Computed values

Within HSE06 ΔSCF on r2SCAN+rVV10 geometries, a surface O atom (bonded to Si, and to Hf of the adsorbate; 0.1 Å above the adsorbate-free surface's top heavy atom) beside the adsorbed product of the step O-Hf(MeCp)2(OMe)* + H2O → O-Hf(MeCp)2(OH)* + MeOH (earlier: Hf(MeCp)2Me(OMe) binds at O-H and loses Me as CH4) on (101) face of alpha-cristobalite SiO2 carrying 4.9 hydroxyls per square nanometre as single silanols (coverage 0.61 per nm²) (remark: its lab check passed, but had no case like this; the product may have lower forms) is found to have a core-level O 1s binding energy (from the vacuum level of the adsorbate-free surface, calibrated to one measured line) of 536.42 eV and a core-level O 1s binding-energy shift (relative to the substrate's own line) of -1.53 eV.

Within RPBE, N grain-boundary diffusion in the (10-11)[1-210] symmetric tilt GB of HCP Ru (remark: the same calculation in r2SCAN missed its lab check) is found to have a segregation energy from its most stable site in bulk Ru (negative if bound) of -0.63 eV.

Within r2SCAN with a full core hole, the O atom (of those within 4 Å) whose 1s level changes most at an O vacancy (charge 0) in amorphous InGaZnO4 (a-InGaZnO4) (remark: such values missed their lab check; a learned potential made the glass; some sites may ionize in a larger cell; some sites include a lasting rearrangement of the glass) is found to have an onset of the O K-edge absorption (where the cross-section reaches 0.25 Mb, with 1 eV broadening, calibrated to ZnO's measured peak, mean over the 6 sites where it's bonded to 2 In and 1 Ga) of 531.55 eV, an onset of the O K-edge absorption (where the cross-section reaches 0.25 Mb, with 1 eV broadening, calibrated to ZnO's measured peak, mean over the 8 sites where it's bonded to 2 In, 1 Ga and 1 Zn) of 531.72 eV, an onset of the O K-edge absorption (where the cross-section reaches 0.25 Mb, with 1 eV broadening, calibrated to ZnO's measured peak, mean over the 3 sites where it's bonded to 2 In and 2 Zn) of 531.54 eV, an onset of the O K-edge absorption (where the cross-section reaches 0.25 Mb, with 1 eV broadening, calibrated to ZnO's measured peak, mean over the 3 sites where it's bonded to 3 In and 1 Ga) of 531.53 eV, an onset of the O K-edge absorption (where the cross-section reaches 0.25 Mb, with 1 eV broadening, calibrated to ZnO's measured peak, mean over the 4 sites where it's bonded to 1 In and 2 Ga) of 531.66 eV and an onset of the O K-edge absorption (where the cross-section reaches 0.25 Mb, with 1 eV broadening, calibrated to ZnO's measured peak, mean over the 7 sites where it's bonded to 1 In, 1 Ga and 1 Zn) of 531.62 eV.

A surface Hf atom (bonded to 3 O and 4 F, and to O of the adsorbate; 2.1 Å below the adsorbate-free surface's top heavy atom) beside intact adsorbed HCOOH on F-terminated m-HfO2(-111) (18.3 F nm⁻²) (coverage 0.76 per nm²) was studied in PBEsol ΔSCF on r2SCAN+rVV10 geometries (remark: its lab check passed, but had no case like this; the surface is metastable, as it has a lower form; a bond of the surface opens; less sure for a transition metal in a compound), where its core-level Hf 4f7/2 binding-energy shift (relative to the substrate's own line) equals 1.02 eV.